DFT results

crystal & system & functional & remark & result \\
\hline
amorphous InGaZnO4 (cooled at 270 K/ps) & Ga atom (bonded to 4 O; 3.73 Å from the defect) at interstitial H (charge -1; as a hydroxyl; nearest metals Ga at 2.4 Å, In at 2.5 Å, Zn at 2.5 Å, In at 2.8 Å and In at 2.8 Å) & HSE06 on r2SCAN geometries & such values missed their lab check; a learned potential made the glass; metals trap two of the electrons, and in HSE06 such forms are almost never as stable as charge +1; includes a lasting rearrangement of the glass & NQCC C_Q for Ga-71 -17.9 MHz \\
amorphous In-Ga-Zn oxide (In:Ga:Zn = 2:1:1) & Ga atom (bonded to 4 O; 3.40 Å from the defect) at an O vacancy (charge +2; the missing O was bonded to 2 In and 1 Zn; nearest metals In at 2.5 Å, In at 2.5 Å, Zn at 2.6 Å, Ga at 2.7 Å and Ga at 3.4 Å) & HSE06 on r2SCAN geometries & such values missed their lab check; a learned potential made the glass & NQCC C_Q for Ga-71 12.1 MHz \\
glassy Ga$_{2}$O$_{3}$ & Ga atom (bonded to 5 O; 2.19 Å from the defect) at an O vacancy (charge +2; the missing O was bonded to 3 Ga; nearest metals Ga at 1.8 Å, Ga at 2.2 Å, Ga at 2.4 Å, Ga at 2.4 Å and Ga at 3.2 Å) & HSE06 on r2SCAN geometries & such values missed their lab check; a learned potential made the glass; includes a lasting rearrangement of the glass; the sign means little, as η is near 1 & NQCC C_Q for Ga-71 10.8 MHz \\
amorphous multicomponent oxide with In, Ga and Zn cations in a mole ratio of 1:3:2 & Ga atom (bonded to 4 O; 3.10 Å from the defect) at an O vacancy holding one H (charge +1; as H on metal; the missing O was bonded to 1 In, 1 Ga and 1 Zn; nearest metals Zn at 1.7 Å, Ga at 2.0 Å, In at 2.6 Å, Ga at 3.1 Å and Ga at 3.2 Å) & HSE06 on r2SCAN geometries & such values missed their lab check; a learned potential made the glass & NQCC C_Q for Ga-71 17.0 MHz \\
amorphous multicomponent oxide with In, Ga and Zn cations in a mole ratio of 4:2:3 & Ga atom (bonded to 4 O; 3.78 Å from the defect) at an O vacancy (charge +2; the missing O was bonded to 2 In and 1 Ga; nearest metals In at 2.3 Å, In at 2.3 Å, Ga at 2.4 Å, Zn at 2.6 Å and Zn at 3.4 Å) & r2SCAN meta-GGA & such values missed their lab check; a learned potential made the glass & NQCC C_Q for Ga-71 15.8 MHz; quadrupolar asymmetry 0.16 \\
amorphous In-Ga oxide (In:Ga = 1:5) & Ga atom (bonded to 5 O; 3.56 Å from the defect) at an O vacancy holding two H (charge +2; as one H on metal and a hydroxyl; the missing O was bonded to 3 Ga; nearest metals Ga at 2.0 Å, Ga at 2.2 Å, Ga at 2.6 Å, Ga at 3.2 Å and Ga at 3.4 Å) & LAK on r2SCAN geometries & such values missed their lab check; a learned potential made the glass & NQCC C_Q for Ga-71 23.4 MHz \\
amorphous multicomponent oxide with In, Ga and Zn cations in a mole ratio of 2:1:2 & Ga atom (bonded to 5 O; 4.00 Å from the defect) at an O vacancy (charge 0; the missing O was bonded to 2 In and 2 Zn; nearest metals Zn at 1.6 Å, Zn at 1.7 Å, In at 1.9 Å, In at 2.6 Å and Ga at 3.4 Å) & HSE06 on r2SCAN geometries & such values missed their lab check; a learned potential made the glass; the sign means little, as η is near 1 & NQCC C_Q for Ga-71 -9.2 MHz \\
gallium zinc oxide (amorphous, 2 Ga per 1 Zn) & Ga atom (bonded to 4 O; 2.41 Å from the defect) at an O vacancy holding one H (charge +1; as H on metal; the missing O was bonded to 3 Ga; nearest metals Ga at 1.9 Å, Ga at 2.4 Å, Ga at 2.6 Å, Ga at 3.0 Å and Zn at 3.3 Å) & HSE06 on r2SCAN geometries & such values missed their lab check; a learned potential made the glass; includes a lasting rearrangement of the glass & NQCC C_Q for Ga-71 28.4 MHz \\
amorphous In-Ga-Zn oxide (In:Ga:Zn = 1:1:4) & Ga atom (bonded to 4 O; 3.57 Å from the defect) at an O vacancy holding one H (charge +1; as H on metal; the missing O was bonded to 1 In, 1 Ga and 2 Zn; nearest metals Ga at 1.9 Å, Zn at 2.0 Å, In at 2.5 Å, Zn at 2.6 Å and Zn at 3.3 Å) & LAK on r2SCAN geometries & such values missed their lab check; a learned potential made the glass & NQCC C_Q for Ga-71 11.3 MHz \\
amorphous In-Ga-Zn oxide (In:Ga:Zn = 1:1:2) & Ga atom (bonded to 4 O at 1.86 to 1.94 Å), defect-free, quenched sample 3 & r2SCAN with semicore states & such values missed their lab check; a learned potential made the glass & NQCC C_Q for Ga-71 -16.4 MHz \\
amorphous multicomponent oxide with In, Ga and Zn cations in a mole ratio of 2:2:1 & Ga atom (bonded to 5 O at 1.83 to 2.00 Å), pristine structure from quench run 3 & LAK on r2SCAN geometries & such values missed their lab check; a learned potential made the glass & NQCC C_Q for Ga-71 -8.4 MHz \\
amorphous multicomponent oxide with In, Ga and Zn cations in a mole ratio of 3:1:1 & Ga atom (bonded to 4 O; 3.49 Å from the defect) at interstitial H (charge -1; as a hydroxyl; nearest metals Ga at 2.5 Å, In at 2.7 Å, In at 3.0 Å, In at 3.0 Å and In at 3.3 Å) & HSE06 on r2SCAN geometries & such values missed their lab check; a learned potential made the glass; it may ionize in a larger cell; metals trap two of the electrons, and in HSE06 such forms are almost never as stable as charge +1; includes a lasting rearrangement of the glass & NQCC C_Q for Ga-71 13.1 MHz \\
amorphous multicomponent oxide with In, Ga and Zn cations in a mole ratio of 10:1:1 & Ga atom (bonded to 4 O; 3.53 Å from the defect) at an O vacancy holding one H (charge +1; as H on metal; the missing O was bonded to 2 In, 1 Ga and 1 Zn; nearest metals In at 2.1 Å, Zn at 2.2 Å, In at 2.2 Å, Ga at 2.4 Å and In at 3.6 Å) & LAK on r2SCAN geometries & such values missed their lab check; a learned potential made the glass & NQCC C_Q for Ga-71 -15.8 MHz \\
amorphous multicomponent oxide with In, Ga and Zn cations in a mole ratio of 1:3:6 & Ga atom (with a share of the trapped electrons; neighbours O at 1.88, 1.93 and 1.97 Å; nearest metal Zn at 2.97 Å; 1.75 Å from the defect) at an O vacancy (charge 0; the missing O was bonded to 1 In, 1 Ga and 1 Zn; nearest metals Ga at 1.7 Å, In at 1.8 Å, Zn at 2.5 Å, Zn at 3.3 Å and Zn at 3.5 Å) & r2SCAN meta-GGA & such values missed their lab check; a learned potential made the glass; the sign means little, as η is near 1 & NQCC C_Q for Ga-71 16.5 MHz; quadrupolar asymmetry 0.90 \\